{"compound": "HfSrSb2", "space_group": "#166", "system": "V_Hf^× defect, 28-atom supercell, referenced to the pure elements", "method": "PBEsol", "defect formation enthalpy ΔHf [eV]": 3.25}
{"compound": "PtRh(110) surface", "space_group": "#123", "system": "film thickness 11.6 Å", "method": "PBE", "average DOS within approximately ±0.2 eV of the Fermi level [states/eV per atom]": 1.778}
{"compound": "TaTiGe2Si2(100) surface", "space_group": "#5", "system": "film thickness 4.2 Å", "method": "PBE", "average DOS within approximately ±0.2 eV of the Fermi level [states/eV per atom]": 0.474}
{"compound": "L10-ordered GaMn(110) surface", "system": "film thickness 7.7 Å", "method": "r2SCAN", "average DOS within approximately ±0.2 eV of the Fermi level [states/eV per atom]": 0.583, "spin polarization P close to the Fermi level [%]": -44.18, "maximum atom-resolved spin moment [μB]": 3.729}
{"compound": "Ge3N4", "space_group": "I-43d", "system": "neutral F interstitial, 28-atom cell", "method": "rSCAN", "net spin magnetization integrated over the cell [μB]": 1, "maximum atom-resolved spin moment [μB]": 0.102}
{"compound": "HfZr2GeO8", "space_group": "Pm", "system": "neutral Li interstitial, 24-atom cell, from the pure elements", "method": "PBE", "remark": "doubtful: it includes the strain energy of another functional's geometry", "defect formation enthalpy ΔHf [eV]": -0.49}
{"compound": "ordered Mg0.5Zn0.5O", "space_group": "#31", "method": "SCAN", "remark": "doubtful: it includes the strain energy of another functional's geometry", "formation energy [eV atom⁻¹]": -2.31}
{"compound": "Nb2LiNaO6", "space_group": "#146", "method": "SevenNet-0 (machine-learned potential)", "mixing energy relative to LiNbO3 and NaNbO3 in the R3c structure [meV atom⁻¹]": 12.68}
{"compound": "B20 GaPt(001) surface", "system": "film thickness 7.5 Å", "method": "PBEsol", "remark": "doubtful: it includes the strain energy of another functional's geometry", "surface energy σ [J m-2]": 1.29}
{"compound": "GaAlN2", "space_group": "P-4m2", "system": "(100) surface, 7.9 Å film", "method": "LDA", "remark": "doubtful: it includes the strain energy of another functional's geometry", "surface energy σ [J m-2]": 2.34}
{"compound": "LuLaO3", "space_group": "#156", "method": "PBE+D3(BJ)", "computed bandgap energy [eV]": 4.20, "measured": "LuLaO3 (perovskite, Pnma): optical gap 5.6 eV"}
{"compound": "Ni3Ga4", "space_group": "C2/m", "method": "PBE", "average DOS within approximately ±0.2 eV of the Fermi level [states/eV per atom]": 0.465}
{"compound": "SiGe", "space_group": "Ama2", "system": "(010) surface, 11.1 Å film, hydrogen-capped", "method": "WC", "computed minimum vertical band gap [eV]": 1.096}
{"compound": "RuWO4", "system": "(100) thin film, ~10 Å thick ({110} of the parent tetragonal lattice), outermost O replaced by S", "method": "HSE06", "remark": "doubtful: this k-mesh is coarse for a metal", "workfunction [eV]": 5.10}
{"compound": "InGaAl2O6", "space_group": "R3", "method": "PBE", "Voigt–Reuss–Hill shear modulus [GPa]": 101.2, "Young's modulus E in the Hill approximation [GPa]": 258.1, "Γ-point frequency of the computational cell's topmost phonon branch [cm-1]": 671.1, "mixing energy relative to InAlO3 and GaAlO3 in the R3c structure [meV atom⁻¹]": 15.06, "Poisson's ratio (Voigt–Reuss–Hill average)": 0.275, "speed of sound (longitudinal, polycrystalline) [km/s]": 7.662}
{"compound": "ordered In0.5Ga0.5Se", "system": "nanosheet", "method": "HSE06", "remark": "doubtful", "ionization potential [eV]": 6.34}
{"compound": "FeNbSb", "space_group": "#216", "system": "Cu_i^× defect, 24-atom supercell", "method": "RPBE+U", "remark": "doubtful: the moment doesn't fit the electron count, so bands are partly filled on this k-mesh", "net spin magnetization integrated over the cell [μB]": 5.444, "maximum atom-resolved spin moment [μB]": 1.905}
{"compound": "GeGa2Te4", "space_group": "#160", "system": "nanosheet, 1L nanosheet", "method": "r2SCAN", "remark": "doubtful", "workfunction [eV]": 4.87}
{"compound": "NiPtSi2", "space_group": "#31", "method": "PBE", "average DOS within approximately ±0.2 eV of the Fermi level [states/eV per atom]": 0.291}
{"compound": "FeC2N2Te2", "space_group": "#12", "system": "nanosheet, 1L nanosheet", "method": "rev-vdW-DF2", "harmonic average of the effective mass of holes over crystal directions [m₀]": 1.713}
{"compound": "FeNi(100) surface", "space_group": "#12", "system": "film thickness 12.4 Å", "method": "PBE", "average nearest-neighbor distance ⟨dNN⟩ [Å]": 2.480, "slab thickness d between the centres of the outermost atoms [Å]": 10.29, "shortest nearest-neighbor distance [Å]": 2.459}
{"compound": "SiS2", "system": "(110) film, about 10 Å thick, with Te for the outermost S", "method": "LDA", "ionization potential [eV]": 5.62}
{"compound": "ordered Hf0.5Zr0.5C", "space_group": "#166", "system": "Hf_i^× defect, 28-atom supercell, referenced to the pure elements", "method": "PET-OMat-S (machine-learned potential)", "defect formation enthalpy ΔHf [eV]": 9.71}
{"compound": "Au3CuSn4", "space_group": "#164", "method": "PET-MAD-S 1.6 (machine-learned potential)", "formation energy [eV atom⁻¹]": -0.10}
{"compound": "Pt5Pd3Ge4Si4", "space_group": "#8", "method": "PBE", "mean interatomic distance between palladium and its 6 nearest neighbouring atoms [Å]": 2.580, "mean interatomic distance between platinum and its 6 nearest neighbouring atoms [Å]": 2.571}
{"compound": "Li4Zn4As3P", "space_group": "P-43m", "system": "Te substituting for As, 1 in 6", "method": "PBE", "lattice parameter a [Å]": 6.012, "mean dopant-site bond length (CN = 8) [Å]": 2.818, "change in average atomic volume [%]": 4.971}
{"compound": "ordered Sn0.25Si0.75(10-10) surface", "space_group": "#164", "system": "H-capped slab of thickness 14.0 Å", "method": "HSE03", "remark": "doubtful: the step to a band edge, which was taken from another method's bands, may not hold here", "ionization potential [eV]": 4.42}
{"compound": "SnGeO4", "space_group": "Cmmm", "method": "PBE", "lattice parameter a [Å]": 6.526, "lattice parameter b [Å]": 6.642, "lattice parameter c [Å]": 3.082, "mass density [g/cm3]": 6.347, "average nearest-neighbor distance ⟨dNN⟩ [Å]": 1.951, "shortest nearest-neighbor distance [Å]": 1.911}
{"compound": "NbWS4", "space_group": "P-6m2", "system": "neutral W-on-Nb antisite, 24-atom cell", "method": "PBE", "remark": "doubtful", "average DOS within approximately ±0.4 eV of the Fermi level [states/eV per atom]": 0.287}
{"compound": "NbC", "space_group": "#216", "system": "C_i^× defect, supercell size: 32 atoms, chemical potential limit: Nb-rich", "method": "SevenNet-0 (machine-learned potential)", "defect formation enthalpy ΔHf [eV]": 0.96}
{"compound": "ordered Si0.5Sn0.5", "space_group": "#44", "method": "PBEsol", "lattice parameter a [Å]": 4.196, "lattice parameter b [Å]": 4.246, "lattice parameter c [Å]": 18.00, "mass density [g/cm3]": 4.560, "average nearest-neighbor distance ⟨dNN⟩ [Å]": 2.537, "shortest distance between non-H atoms [Å]": 2.437}
{"compound": "TaWMoN3", "space_group": "R3", "method": "revTPSS", "average DOS within approximately ±0.4 eV of the Fermi level [states/eV per atom]": 0.485}